PET-OMat-S (machine-learned potential) run on CoPt2Ni (I4/mmm) finished: compression modulus = 189 GPa
GGA-PBEsol run on Rb2PoCl6 (I4/m, no. 87) finished: compression modulus = 10 GPa
MACE-MPA-0 (machine-learned potential) run on Ni5CuAu3 (Imm2, no. 44) finished: compression modulus = 154 GPa
PET-OMAD-S (machine-learned potential) run on InYZn (P-62m, no. 189) finished: compression modulus = 68 GPa
PET-MAD-S 1.6+D3(BJ) (machine-learned potential) run on Ca4CuAg3Te4F4 (I-42m, no. 121) finished: compression modulus = 61 GPa
r²SCAN run on MgAg2GeSe4 (I-4, no. 82) finished: compression modulus = 52 GPa
PET-OMat-S (machine-learned potential) run on Ni6AuAg3Sn2 (P3m1) finished: compression modulus = 116 GPa
PET-OMat-S (machine-learned potential) run on Mg2Zn3SSe4 (Cm, no. 8) finished: compression modulus = 53 GPa
MACE-MPA-0 (machine-learned potential) run on Fe4RuCo4Ni (Pm) finished: compression modulus = 189 GPa
vdW-DF2 run on LaYMg4Cd2 (P4/mmm, no. 123) finished: compression modulus = 39 GPa
EAM (force field) run on CoPt2Cu4 (P1) finished: compression modulus = 168 GPa
GGA-PBEsol run on MgNiO3 (R-3, no. 148) finished: compression modulus = 180 GPa
r²SCAN run on Y3ScGeBiTe2 (Pm, no. 6) finished: compression modulus = 63 GPa
MACE-MPA-0 (machine-learned potential) run on CrMnCoSi (F-43m, no. 216) finished: compression modulus = 157 GPa
PET-OMat-S (machine-learned potential) run on KMgSbBr6 (P312, no. 149) finished: compression modulus = 12 GPa
GGA-PBEsol run on Cu2SiTe4 (I-42m, no. 121) finished: compression modulus = 38 GPa
GGA-PBEsol run on Zr6PtPd (I4/mmm, no. 139) finished: compression modulus = 125 GPa
GGA-PBEsol run on Be3CuS4 (P-43m, no. 215) finished: compression modulus = 95 GPa
SevenNet-0 (machine-learned potential) run on Al2S3 (I41md) finished: compression modulus = 29 GPa
PET-OMat-S (machine-learned potential) run on Ti6MnP2 (P-62m, no. 189) finished: compression modulus = 147 GPa
MACE-MPA-0 (machine-learned potential) run on Hf3SnO8 (P-43m, no. 215) finished: compression modulus = 224 GPa
PET-OMat-S (machine-learned potential) run on Ti5MoMn6 (Immm, no. 71) finished: compression modulus = 177 GPa
PET-OMAD-S (machine-learned potential) run on Zr3Ti3Ge2P (P-62m, no. 189) finished: compression modulus = 125 GPa
MACE-MPA-0+D3(BJ) (machine-learned potential) run on Sr4MgZnSb2As2 (Cm, no. 8) finished: compression modulus = 41 GPa
GGA-PBEsol run on LaRhPF (P4/nmm, no. 129) finished: compression modulus = 136 GPa
GGA-PBEsol run on Pt5Al (C2/m) finished: compression modulus = 258 GPa
HSEsol run on NaLiB2C2 (Pmm2, no. 25) finished: compression modulus = 154 GPa
GGA-PBEsol run on RbSc2F7 (Cmmm, no. 65) finished: compression modulus = 82 GPa
GGA-PBEsol run on Al2InSb3 (Cmc21) finished: compression modulus = 50 GPa
HSE06 run on Na3Ag2AuC6 (C2/m, no. 12) finished: compression modulus = 40 GPa
SevenNet-0 (machine-learned potential) run on Sc2NbB6 (P6/mmm, no. 191) finished: compression modulus = 206 GPa
PET-OMAD-S (machine-learned potential) run on Ti2Pt6Cu3Ag (Cm, no. 8) finished: compression modulus = 205 GPa